Simulation summary

Formula	Symmetry	Functional	Width of hyperbolic range [eV]	Mean interband ε2 from 800 to 2500 nm
Sr₂Au₄SnGe₃ (strontium gold tin germanide)	P4̄m2, No. 115	DFT (r2SCAN)	0.00	30
intermetallic Pd₄PtSn₁₀	R3̄m, No. 166	DFT (r2SCAN)	0.00	25
Mg5Pd4Zn4	I4/m	DFT (r2SCAN)	0.00	46
ordered PtIn₀.₅Al₀.₅	Pmmm, No. 47	DFT (r2SCAN)	0.00	27
intermetallic Nb₂Au₃	I4/mmm, No. 139	DFT (r2SCAN)	0.00	39
CaBi	P4/mmm	r2SCAN+rVV10	1.66	1.1
Y2Zn5Si	Cmcm	DFT (r2SCAN)	0.00	36
Y₄Bi₃Te (yttrium bismuth telluride)	I4/mmm, No. 139	r2SCAN+rVV10	0.00	3.8
Ba2RhGa	R3m	r2SCAN+rVV10	0.00	23
SrPdPtGa2	P4/nmm	DFT (r2SCAN)	0.00	44
Nb₄C₃P	P6₃/mmc, No. 194	DFT (r2SCAN)	0.00	43
intermetallic La₃Ni₄Zn₂	C2/m, No. 12	DFT (r2SCAN)	0.00	44
Y₆Pt₂Se₃S	C2/m, No. 12	DFT (r2SCAN)	0.00	19
intermetallic CaMg₉Ga₃	C2/m, No. 12	DFT (r2SCAN)	0.00	67
intermetallic Li₆Ir₂Ga	R3̄m, No. 166	DFT (r2SCAN)	0.23	17
intermetallic V₆W₅Al	Immm, No. 71	DFT (r2SCAN)	0.00	61
intermetallic Ca₂In₈Bi	P4/mmm, No. 123	DFT (r2SCAN)	0.00	68
intermetallic Pt₅Ag₃	C2/m, No. 12	DFT (r2SCAN)	0.00	57
Y2RuIr3Ga4	P-4m2	DFT (r2SCAN)	0.00	38
Ni2In-type MnFeGe	-	DFT (r2SCAN)	0.00	26
intermetallic Pd₂NbIn	P4/mmm, No. 123	DFT (r2SCAN)	0.00	26
intermetallic YSc₂Ni	Immm, No. 71	DFT (r2SCAN)	0.00	28
intermetallic Zr₃Ag₄Zn₂	Cccm, No. 66	DFT (r2SCAN)	0.00	38
intermetallic CaCuAuGa₂	I4̄m2, No. 119	DFT (r2SCAN)	0.00	25
Sr₄Sn₅Si₂ (strontium tin silicide)	P2/m, No. 10	DFT (r2SCAN)	0.00	30
beta-LuAlB₄	-	DFT (r2SCAN)	0.00	27
intermetallic Mg₄Sn	Imma, No. 74	DFT (r2SCAN)	0.00	80
intermetallic La₅Pd₅Ag₂	C2/m, No. 12	DFT (r2SCAN)	0.00	32
intermetallic Y₅ScAu₆	Immm, No. 71	DFT (r2SCAN)	0.00	29
intermetallic Rh₃Zn₄	R3̄, No. 148	DFT (r2SCAN)	0.00	24
TiVH4	P4/mmm	DFT (r2SCAN)	0.00	25
CaCu5-type ThIr₅	-	DFT (r2SCAN)	0.00	66